Task: estimate the a mean-field microkinetic model on r2SCAN+rVV10//rev-vdW-DF2 (worse than guessing on published processes) result for Ru deposition on an Ru(10-15) substrate by thermal ALD with sequential exposures to RuO₄ and then N₂H₄ (doses: 10 Pa for 2 s then 100 Pa for 10 s, with 5 s purges) (remark: this model missed its lab check; every site acts as a step edge in the model; self-limited growth).
Answer: net Ru growth per cycle (300 °C) 4.8 atoms/nm² and net Ru growth per cycle (400 °C) 4.6 atoms/nm²